Calculated properties

1. MgCo3SiB (P-62m, #189), ISPIN = 1: r²SCAN bulk modulus B_0 208 GPa
2. filled skutterudite ThFe4P12: r²SCAN bulk modulus B_0 171 GPa
3. Zn2Mo3O8 (P63mc, #186): r²SCAN+U bulk modulus B_0 191 GPa
4. TbHo2BiO3 (C2/m, #12): r²SCAN bulk modulus B_0 109 GPa
5. Sr3LaPd4 (Im-3m, #229), ISPIN = 1: r²SCAN bulk modulus B_0 55 GPa
6. ScTcC2 (P63/mmc, #194): r²SCAN bulk modulus B_0 269 GPa
7. scheelite-type lithium scandium tetrafluoride: r²SCAN bulk modulus B_0 101 GPa
8. Rb3Ta3O6(BO3)2 (P-62m): r²SCAN bulk modulus B_0 172 GPa
9. NiGa (P213, #198): r²SCAN bulk modulus B_0 165 GPa
10. YNiF7 (P312, #149): r²SCAN+U bulk modulus B_0 55 GPa
11. NaCoZnH6 (P3m1, #156): r²SCAN bulk modulus B_0 24 GPa